1. orthorhombic triiron boride, (001) facet: r2SCAN surface energy γ 2.64 J m⁻²
2. trigonal LaNiIrO6 (#149): PBEsol+DMFT at 600 K, paramagnetic m*/m_DFT from DMFT 1.08, Sommerfeld coefficient γ per formula unit from DMFT 37.1 mJ/(mol K²), DMFT local moment μ_loc (instantaneous) 1.25 μ_B, long-lived local magnetic moment (DMFT) 0.30 μ_B, energy gap from paramagnetic DMFT 0.0 eV
3. orthorhombic Ti2VO4 (#43): r2SCAN+U bulk modulus B 176 GPa
4. Co13Ir2 (P-1): r2SCAN+DMFT at 600 K with a fixed double counting magnetic-ion contribution to the states at the poorer edge of the DMFT gap (0 if there is no gap or a wide band sets it) 0.00 %
5. CrF5 (Pbcm), bands: r2scan, kelvin: 600: r2SCAN+DMFT on the frontier bands at 600 K, paramagnetic Eg from paramagnetic frontier-band DMFT 5.0 eV, single-axis long-lived local moment of the paramagnetic phase with the frontier bands treated in DMFT 1 μ_B
6. orthorhombic TaAsTe (#71): r2SCAN+rVV10 formation energy per atom -0.41 eV per atom
7. Cr23C6-type Mo2Co21B6: r2SCAN density ρ 8.81 g/cm^3, energy relative to competing phases 31 meV per atom, cohesive energy 5.22 eV per atom, density of states at the Fermi level 0.76 per eV per atom
8. tetragonal AcNiGa3 (#107): r2SCAN formation energy per atom -0.60 eV per atom